Calculations on NbHfCo$_{4}$Si$_{4}$ in Cmmm with MACE-MPA-0 (machine-learned potential) yield a lowest optical phonon frequency at Γ (imaginary shown as negative) of 80.48 cm^-1. Calculations on VInO2 in R-3m with PBEsol yield a lowest optical phonon frequency at Γ (imaginary shown as negative) of 51.90 cm^-1. With PBEsol, we obtain for GaInMg$_{5}$ in P4/mmm a lowest optical phonon frequency at Γ (imaginary shown as negative) of 90.28 cm^-1, an ab-plane electron-phonon resistivity at 300 K of 9.361 micro-ohm cm, a c-axis electron-phonon resistivity at 300 K of 8.585 micro-ohm cm, a λ of 0.354 and an electron mean free path at 300 K of 14.49 nm. With rVV10, we obtain for zirconium(IV) selenide in R-3m (cell parameters taken from ZrS$_{2}$) a lowest optical phonon frequency at Γ (imaginary shown as negative) of 34.58 cm^-1. With LDA, we obtain for PbGe$_{2}$Si$_{5}$ in Cm a lowest optical phonon frequency at Γ (imaginary shown as negative) of 53.83 cm^-1. With HSE06, we obtain for rutile niobium(IV) oxide in P4$_{2}$/mnm (cell parameters taken from MoO$_{2}$) a lowest optical phonon frequency at Γ (imaginary shown as negative) of 124.5 cm^-1. With PET-OMat-S (machine-learned potential), we obtain for InAl$_{3}$As$_{3}$Bi in P3m1 a lowest optical phonon frequency at Γ (imaginary shown as negative) of 33.62 cm^-1, an average lattice thermal conductivity at 300 K of 9.704 W/m·K, a κ$_{lat}$ ⊥ c at 300 K of 11.68 W/m·K, a c-axis lattice thermal conductivity at 300 K of 5.744 W/m·K and a mean phonon thermal conductivity κ$_{ph}$ at 300 K, excluding phonon-isotope scattering of 9.706 W/m·K. Calculations on V$_{5}$Si in Cmmm (P = 1.5 GPa) with PET-OMAD-S (machine-learned potential) yield a lowest optical phonon frequency at Γ (imaginary shown as negative) of 161.5 cm^-1. With r2SCAN, we obtain for hexagonal gadolinium(III) oxide in P-3m1 (-3.6% biaxial strain parallel to (10-10)) a lowest optical phonon frequency at Γ (imaginary shown as negative) of 110.1 cm^-1. With PBEsol, we obtain for In2BiSbSe4 in P2/m (+0.8% biaxial strain in the (001) plane) a lowest optical phonon frequency at Γ (imaginary shown as negative) of 38.20 cm^-1. With PET-MAD-S 1.6 (machine-learned potential), we obtain for InMg$_{7}$ in Fm-3m a lowest optical phonon frequency at Γ (imaginary shown as negative) of 94.17 cm^-1. Calculations on TaLuS$_{4}$ in C2/c (uniaxial [001] strain of +0.5%) with PBEsol yield a lowest optical phonon frequency at Γ (imaginary shown as negative) of 69.62 cm^-1. With PBEsol, we obtain for Sn$_{2}$ZnHgAs$_{4}$ in I-4 a lowest optical phonon frequency at Γ (imaginary shown as negative) of 37.40 cm^-1. With PBEsol, we obtain for GaCuCl$_{4}$ in I-4 (-1% biaxial strain parallel to (001)) a lowest optical phonon frequency at Γ (imaginary shown as negative) of 54.62 cm^-1, a mean electronic dielectric constant ε$_{∞}$ of 3.424, a directionally averaged long-wavelength refractive index of 1.850 and a n$_{e}$ − n$_{o}$ of 0.087. Calculations on Ga3AlPN3 in Pm (-0.8% uniaxial strain along [100]) with PBEsol yield a lowest optical phonon frequency at Γ (imaginary shown as negative) of 89.31 cm^-1. Calculations on AlGa$_{2}$BP$_{4}$ in P3m1 (+3% biaxial strain parallel to (10-10)) with WC yield a lowest optical phonon frequency at Γ (imaginary shown as negative) of 68.71 cm^-1. Calculations on ZrCdAg$_{2}$S$_{4}$ in I-42m ((100) plane strained biaxially by -1.5%, remaining dimensions unchanged) with r2SCAN yield a lowest optical phonon frequency at Γ (imaginary shown as negative) of 28.92 cm^-1. With r2SCAN, we obtain for Al3NAs2 in I-4m2 (+4.5% biaxial strain in the (001) plane) a lowest optical phonon frequency at Γ (imaginary shown as negative) of 101.4 cm^-1, an average lattice thermal conductivity at 300 K of 11.85 W/m·K, a κ$_{lat}$ ⊥ c at 300 K of 13.60 W/m·K and a mean phonon thermal conductivity κ$_{ph}$ at 300 K, excluding phonon-isotope scattering of 11.85 W/m·K. Calculations on Al$_{7}$P$_{2}$As$_{5}$ in R3m with r2SCAN yield a lowest optical phonon frequency at Γ (imaginary shown as negative) of 44.71 cm^-1, an average lattice thermal conductivity at 300 K of 55.42 W/m·K, a κ$_{lat}$ ⊥ c at 300 K of 62.86 W/m·K, a c-axis lattice thermal conductivity at 300 K of 40.54 W/m·K and a mean phonon thermal conductivity κ$_{ph}$ at 300 K, excluding phonon-isotope scattering of 55.42 W/m·K. Calculations on FeNaO$_{3}$ in R-3 with MACE-MPA-0+D3(BJ) (machine-learned potential) yield a lowest optical phonon frequency at Γ (imaginary shown as negative) of 157.3 cm^-1. Calculations on Ga$_{2}$PdLaSi in I4mm with HSE06 yield a lowest optical phonon frequency at Γ (imaginary shown as negative) of 101.9 cm^-1. With PBEsol, we obtain for CoNi3Ga4Ge4 in I-42m (-1.2% uniaxial strain along [110]) a lowest optical phonon frequency at Γ (imaginary shown as negative) of 94.38 cm^-1. With SevenNet-l3i5 (machine-learned potential), we obtain for TaBi$_{2}$NaO$_{6}$ in R3 a lowest optical phonon frequency at Γ (imaginary shown as negative) of 79.76 cm^-1. With HSE06, we obtain for ZrAgZn2 in Fm-3m a lowest optical phonon frequency at Γ (imaginary shown as negative) of 123.4 cm^-1.